Calculated properties

Ga2 In1 Sb3 (Imm2, No. 44) (biaxially strained by +2% in the (001) plane) was studied in PBEsol, where its strain energy equals 4.992 meV per atom and its mean biaxial stress (tension positive) equals 1.341 GPa.
Rb2Te (P63/mmc) (at 4.5 GPa) was studied in revPBE+D3(BJ), where its atomic volume equals 34.0 A^3/atom.
Within PBE, Ge1 Hf1 O8 Si2 (Imm2, No. 44) is found to have an electron band mass of 0.35 mₑ.
Within PBE, a sheet of BiTeI (-0.75% biaxial strain in its plane) is found to have a lowest q = 0 optical phonon frequency ν$_{opt}$ (minus sign if imaginary) of 59.47 1/cm.